At the DFT (PBEsol) level, BaF2 (barium fluoride) in Fm-3m (CaF2 prototype, tensile axis ∥ [100], all other σ_ij = 0) (remark: not checked against measurements; in r2SCAN an instability sets in before the peak) shows a nominal tensile strain at the stress maximum of 50 %.
At the r2SCAN meta-GGA level, MgF2 (magnesium fluoride) in P42/mnm (rutile-type, tension parallel to [110] (other stress components fully relaxed)) (remark: not checked against measurements; in r2SCAN an instability sets in before the peak) shows a nominal tensile strain at the stress maximum of 15 %.